* amorphous HfO2 with 6.7 OH per nm², S atom (in ClOS; bonded to O and Cl, and to O of the surface; accepting an H bond from O) of reacted SOCl2 (split into ClO2S (with O from the slab, on Hf) and Cl (on Hf)), coverage 0.84 per nm²: PBEsol ΔSCF on r2SCAN+rVV10 geometries (remark: its lab check passed, but had no case like this; one small patch, and a learned potential made the glass; other products may be lower; less sure, as electrons probably drifted into a level that the hole pulls down) S 2p3/2 binding energy (referenced to the vacuum level of the adsorbate-free surface, calibrated to one measured line) 171.16 eV
* CH3C(CH)CH2* + O* → CH3C(CH)CH* + OH* on Mo(110): r2SCAN+rVV10//rev-vdW-DF2 (remark: not checked against measurements) surface reaction energy ΔE, each adsorbate in its own cell 0.66 eV